| Compound | Space group | System | Theory | Remark | Result |
|---|---|---|---|---|---|
| cyclic adsorbate CH2CH2CH2CH2CHCH on the Si termination of TiSi(210) (lattice constants a > c > b) | - | - | detailed balance with unit sticking on rev-vdW-DF2 | this method missed its lab check on binding energies | log10 of the desorption rate constant in s⁻¹ (200 °C) 8.1; log10 of the desorption rate constant in s⁻¹ (300 °C) 9.5; log10 of the desorption rate constant in s⁻¹ (400 °C) 10.4 |
| a-InGaO (In:Ga = 1:1) | - | In atom (bonded to 5 O; to 6 O without the defect; 2.38 Å from the defect) at an O vacancy holding one H (charge -1; as H on metal; the missing O was bonded to 2 In and 1 Ga; nearest metals Ga at 1.7 Å, In at 2.3 Å, In at 2.4 Å, Ga at 3.1 Å and In at 3.2 Å) | LAK on r2SCAN geometries | such values missed their lab check, which had only other elements; a learned potential made the glass; metals trap two of the electrons, and in HSE06 such forms are almost never as stable as charge +1; the sign means little, as η is near 1 | quadrupole coupling C_Q of ¹¹⁵In -260 MHz |
| amorphous SiO2 with 4.1 OH per nm² | - | reaction O-[C3H9Si]* + HfCp(NMe2)3 → O-Hf(C5H5)(NMe2)2* + [C3H9Si]NMe2 (HfCp(NMe2)3 = (cyclopentadienyl)tris(dimethylamido)hafnium) at a full inhibitor layer of (dimethylamino)trimethylsilane (bound by SiMe3(NMe2) + H* → SiC3H9* + C2H7N; 2.8 per nm²), 1.45 nm² cell | HSE06-D3(BJ)//r2SCAN+rVV10 | not checked against measurements; one patch of a glass that a learned potential made; the slab has a lower form | reaction energy (from the separated reactants to the adsorbed products) -0.26 eV; reaction energy (from the separated reactants to the separated products) -0.22 eV |
| bare Mo(110) slab | - | MoO2Cl2 adsorbed on a full inhibitor layer of diethyl sulfide (bound by Et2S → C2H5S* + C2H5*; 2.6 per nm²), less one molecule per cell,, cell footprint 1.54 nm², gas pressure set to 10 Pa | transition-state theory on rev-vdW-DF2//r2SCAN+rVV10 | not checked against measurements; the reference layer relaxed to a lower form; with estimated vibrations | log10 of the equilibrium fractional coverage by the intact molecule, ignoring reactions (400 °C) 0.0 |
| the gas-phase dissociation MoCl4(PMe3)⁺ → MoCl4⁺ + PMe3 | - | - | ωB97M-V//ωB97X-D3(BJ) | not checked against measurements | dissociation energy at 0 K 2.24 eV |
| midpoint of the 1/6[11-2](111) slip path in a random fcc Cu0.917Ga0.083 alloy | - | no segregation | PBEsol on r2SCAN geometries | not checked against measurements | generalized stacking fault energy 158 mJ/m² |
| the gas-phase ion-pair formation e⁻ + MoMeF3 → MoF3⁻ + CH3⁺ + e⁻ | - | - | B2GP-PLYP-D3(BJ)//ωB97X-D3(BJ) | not checked against measurements; a ground state's spin is unsure | thermochemical threshold energy at 0 K 10.82 eV |
| the first transition state in the aqueous cleavage of the Si-C bond of SiF3-CH3 (a cluster model of a low-k organosilicate) by F⁻ | - | 3 further explicit waters, etchant at 1 mol/L, associative path; at this point: Si-F forms and Si-O forms | B3LYP-D4/C-PCM | - | Si-C distance (bond to the leaving group) 1.851 Å; magnitude of the imaginary frequency 86 cm-1 |
| Co(0001) (clean surface) | - | O atom (in ClMoO2; bonded to Mo, and to 3 Co of the surface) of reacted MoO2Cl2 (split into ClMoO2 (on Co) and Cl (on Co)), θ = 1.19 nm⁻² | r2SCAN ΔSCF on r2SCAN+rVV10 geometries | not checked against measurements; other products may be lower | core-level O 1s binding-energy shift (relative to O bonded to Mo in gaseous MoO2Cl2, after adding the adsorbate-free surface's work function) -2.95 eV; initial-state part of the O 1s shift (relative to O bonded to Mo in gaseous MoO2Cl2, after adding the adsorbate-free surface's work function) 0.03 eV; final-state (screening) part of the O 1s shift (relative to O bonded to Mo in gaseous MoO2Cl2, after adding the adsorbate-free surface's work function) -2.98 eV |
| monoclinic ZrO2(001) with a bridging hydroxyl coverage of 7.5 OH/nm² | - | reaction O-Hf(NEtMe)3* + H2O → O-Hf(NEtMe)2(OH)* + HNEtMe (co-reactant's ligand exchange; following O-H* + Hf(NEtMe)4 → O-Hf(NEtMe)3* + HNEtMe; the grafted Hf is bonded to two O and one OH of the surface), surface supercell of 1.07 nm² | r2SCAN+rVV10 | this method missed its lab check on barriers; a higher saddle may lie on the way; the barrier may be largely the molecule's release from another site | activation barrier (from the adsorbed state) 0.78 eV; transition-state energy (relative to the separated reactants) -0.18 eV; reverse barrier (from the adsorbed products) 1.14 eV |
| P at the Σ5 (001) twist grain boundary in fcc Ir | - | one solute atom per 0.74 nm² | RPBE | only its sign in r2SCAN was checked against measurements | Rice-Wang change in the work of separation per solute atom (negative if embrittling) (solute left where the cleavage finds it) -1.96 eV |
| 4H-SiC | P6_3mc, hexagonal | missing Si atom complexed with Ti incorporated on the Si sublattice (VSi–TiSi), 4H polytype, charge -2, spin 1, on the hexagonal site of Si and the quasi-cubic site of Si, about Cs symmetry, nucleus: Ti with 4 C at 1.85 to 2.10 Å, part of the defect, 4.4 Å from the atom with the most spin | DD-PBE0 on HSE06 geometries | transition-metal guests' couplings missed their lab check | isotropic ⁴⁷Ti hyperfine coupling a 0.14 MHz; axial ⁴⁷Ti hyperfine coupling b (A∥ = a + 2b) 0.08 MHz |